gallium telluride Ga₂Te₃ in Cc by r2SCAN+rVV10 → formation energy -0.38 eV/atom [experiment: Ga2Te3 (α, F-43m): formation enthalpy -239 kJ/mol]
nickel aluminum arsenide Ni₇AlAs₂ in I4/mmm by r2SCAN meta-GGA → formation energy -0.31 eV/atom